tetragonal Al3AuIn2Se8 (No. 81) by hybrid DFT (HSE06) => calculated band gap 1.4 eV
orthorhombic Al3P3S3Sc2 (No. 25) by DFT-PBEsol => mean electron effective mass 1.25 m_e
cubic O3SrTl (No. 221), lattice fixed to that of BaTlO3 by SCAN => density of states within about 0.2 eV of the Fermi level 0.269 states/eV per atom
CrPd3 (I4/mmm) by DFT (r2SCAN) (remark: doubtful) => volume 15 Å³/atom